| compound | symmetry | system | functional | remark | result |
|---|---|---|---|---|---|
| Si2ON2 | Cmc21 | interstitial Ag | r2SCAN with HSE06 band edges | a lower state may be missing; the carriers may be the host's own; such peaks were too low in GaN | emission peak energy for radiative hole capture in charge state -1 3.14 eV |
| sapphire (Al2O3) | - | Cu_i defect | r2SCAN with HSE06 band edges | a lower state may be missing; such peaks were too low in GaN | E_em (radiative e⁻ capture, initial charge +2) 3.82 eV |
| GaInZnO4 | #160 | Bi_Ga defect | r2SCAN with HSE06 band edges | such peaks were too low in GaN | emission peak energy for radiative hole capture in charge state 0 0.78 eV |
| ordered In0.125Al0.875N | #8 | Ar_i defect, an ordered alloy | r2SCAN with HSE06 band edges | the carriers may be the host's own; a lower state may be missing; such peaks were too low in GaN | E_em (radiative e⁻ capture, initial charge +1) 1.52 eV |
| hexagonal BN | - | Ni_B defect | r2SCAN+rVV10 with HSE06 band edges | such peaks were too low in GaN; this method missed its lab check on levels | E_em (radiative e⁻ capture, initial charge 0) 2.40 eV |
| wurtzite AlN | P63mc | Cr on Al's site | r2SCAN with HSE06 band edges | such peaks were too low in GaN; this method missed its lab check on levels | emission peak energy for radiative hole capture in charge state 0 2.12 eV |
| rock-salt MgO | - | B_Mg defect | r2SCAN with HSE06 band edges | such peaks were too low in GaN; this method missed its lab check on levels | emission peak energy for radiative hole capture in charge state 0 3.58 eV |
| ordered Mg0.5Zn0.5O | #26 | As_Zn defect, an ordered alloy | r2SCAN with HSE06 band edges | an unsure finite-size correction; such peaks were too low in GaN | E_em (radiative e⁻ capture, initial charge +3) 0.95 eV |